We ran r2SCAN+U on TiSi2O5 [P1, triclinic] and found that its magnetic moment is 0.05 μB per atom.
When the magnesium zinc telluride Mg2ZnTe3 [Cmc21, orthorhombic] is calculated with hybrid DFT (HSE06), the calculated bandgap is 2.96 eV.
When Be2B2O5 [C2, monoclinic] is calculated with hybrid DFT (HSE06), the calculated bandgap is 7.93 eV.
We ran r2SCAN+rVV10 on AlSnTaO6 [Pbcn] and found that its formation energy per atom is -2.82 eV atom⁻¹.
When BaMo2O7 [P4/mmm] is calculated with DFT (r2SCAN), the formation energy per atom is -2.25 eV atom⁻¹.
When the barium rhenium oxide BaReO3 [Pnnm, orthorhombic] is calculated with hybrid DFT (HSE06), the calculated bandgap is 1.92 eV.
We ran DFT (r2SCAN) on the yttrium tungsten boride YW4B [C2/m, monoclinic] (remark: the magnetic order is undecided) and found that its maximum on-site magnetic moment is 0.09 Bohr magnetons, its saturation magnetization is 0.00 T, its absolute value of the spin polarization at EF is 0.00 % and its energetic preference for ferromagnetism over the lowest-lying alternative ordering is 2 meV per magnetic atom.
When the indium silicide InSi [P-3m1, trigonal] is calculated with DFT (r2SCAN), the formation energy per atom is 0.01 eV atom⁻¹.
When the nickel palladium boride Ni5Pd10B2 [I4/m, tetragonal] (double counting: fixed, bands: pbesol, kelvin: 600) is calculated with PBEsol+DMFT at 600 K with a fixed double counting, the magnetic-ion PDOS normalized to the total DOS at the poorer DMFT gap edge (0 when the gap is absent or determined by a wide band) is 0.00 %.
We ran DFT (r2SCAN) on LiAu6Sn9 intermetallic [P3m1, trigonal] and found that its magnetic moment is 0.00 μB per atom.
We ran DFT (r2SCAN) on the strontium magnesium oxide Sr2Mg3O5 [C2/m, monoclinic] and found that its formation energy per atom is -2.74 eV atom⁻¹.
When Cr3CP [Cmcm] (double counting: fixed, bands: pbesol, kelvin: 600) is calculated with PBEsol+DMFT at 600 K with a fixed double counting, paramagnetic, the DMFT gap in the paramagnetic phase is 0.0 eV, the DMFT quasiparticle mass enhancement m*/mb is 2.27, the Sommerfeld constant per formula unit calculated within DMFT is 39.3 mJ/(mol K²), the largest screened local moment along one axis from paramagnetic DMFT is 1.10 Bohr magnetons and the maximum root-mean-square z component of the instantaneous local moment in DMFT is 2.29 Bohr magnetons.
We ran DFT (r2SCAN) on the strontium technetium oxide Sr7Tc9O27 [P-31m, trigonal] and found that its ρ_calc is 5.94 g/cm³, its E_compound − E_competing phases is 28 meV/atom, its cohesive energy of the solid is 5.64 eV atom⁻¹ and its density of states at the Fermi energy is 0.44 per eV per atom.
We ran DFT (r2SCAN) on a (102)-oriented surface of barium silver scandium oxide Ba2AgScO4 [P4/mmm, tetragonal] and found that its surface energy γ is 0.93 J m-2.
We ran r2SCAN+rVV10 on NaPb2BiTeSe3 [Pmmm, orthorhombic] and found that its formation energy per atom is -0.63 eV atom⁻¹.
We ran DFT (r2SCAN) on Cr4B [Cmcm] and found that its atomic volume is 11.0 Å³/atom.
When delafossite CuCoO2 is calculated with r2SCAN+U, the ρ_calc is 6.51 g/cm³.
We ran DFT (r2SCAN) on a (0001)-oriented surface of sodium strontium iodide NaSrI3 [R-3, rhombohedral] and found that its surface energy γ is 0.06 J m-2.
When CNCl (chlorocyanogen) [Pmmn, orthorhombic] is calculated with r2SCAN+rVV10, the ρ_calc is 1.79 g/cm³, the E_compound − E_competing phases is 460 meV/atom and the cohesive energy of the solid is 4.29 eV atom⁻¹.
We ran DFT (r2SCAN) on TiMo3 intermetallic [Fm-3m, cubic] and found that its magnetic moment is 0.00 μB per atom.
We ran DFT (r2SCAN) on YScMnNiIr [P2/c, monoclinic] and found that its ρ_calc is 8.00 g/cm³, its E_compound − E_competing phases is 50 meV/atom, its cohesive energy of the solid is 5.21 eV atom⁻¹ and its density of states at the Fermi energy is 0.69 per eV per atom.
We ran r2SCAN+rVV10 on rhombohedral dibismuth tritelluride and found that its calculated bandgap is 0.70 eV. When it is measured, the band gap is 0.13 eV (298 K).
When the Cs3SbTe4(411) surface [I-43m, cubic] is calculated with r2SCAN+rVV10 (remark: may be polar), the surface energy γ is 0.28 J m-2.
We ran r2SCAN+U on the copper nickel ruthenium oxide CuNiRu2O6 [C2/m, monoclinic] and found that its atomic volume is 11.5 Å³/atom.
When the Cu2GeSb2S6(130) surface [Cm, monoclinic] is calculated with r2SCAN+rVV10 (remark: may be polar), the surface energy γ is 0.44 J m-2.
When orthorhombic CoSe2 [Pnnm] is calculated with r2SCAN+rVV10, the ρ_calc is 6.99 g/cm³, the E_compound − E_competing phases is -46 meV/atom, the cohesive energy of the solid is 3.83 eV atom⁻¹ and the density of states at the Fermi energy is 0.29 per eV per atom. Experimentally, CoSe2 (Pnnm) has a density of 7.22 g/cm³ (hastite, calculated from X-ray cell).
When the (010) surface of Mn5SiO12 [Cmmm] is calculated with r2SCAN+U, the vacuum work function is 7.56 eV.
We ran DFT (r2SCAN) on CaAg3 intermetallic [Cmcm, orthorhombic] and found that its magnetic moment is 0.00 μB per atom.
We ran DFT (r2SCAN) on the B2 MnZn(211) surface [Pm-3m, cubic] and found that its vacuum work function is 4.33 eV.
When NiSn2O5 [P-1] is calculated with r2SCAN+U+rVV10, the magnetic moment is 0.00 μB per atom.
When RuO(NO3)2 [P21/c] is calculated with r2SCAN+rVV10, the atomic volume is 12.2 Å³/atom.
When Ti2W7Fe intermetallic [P4/mmm, tetragonal] is calculated with DFT (r2SCAN), the formation energy per atom is -0.05 eV atom⁻¹.